Within ωB97M-V//ωB97X-D3(BJ), anion dissociation (InCl(AsH3)⁻ → In(AsH3) + Cl⁻, gas phase) (remark: not checked against measurements) is found to have a dissociation energy at 0 K of 1.41 eV.